DFT results

Q: What does PBE+D3(BJ) give for NbSSe (space group R3m, rhombohedral)?
A: The density of states within about 0.2 eV of the Fermi level is 0.852 states/eV per atom and the mean Fermi velocity is 2.484 10⁵ m/s.